Calculated properties

MnTa (R-3m) by DFT (r2SCAN) → total magnetic moment per atom 0.14 μB per atom
Mn2GeO4 (Fd-3m) by r²SCAN+U → total magnetic moment per atom 0.00 μB per atom
NiMgGe (Cmcm) by DFT (r2SCAN) → total magnetic moment per atom 0.00 μB per atom
Mn2OBr2 (Fddd) by DFT (r2SCAN) → total magnetic moment per atom 0.00 μB per atom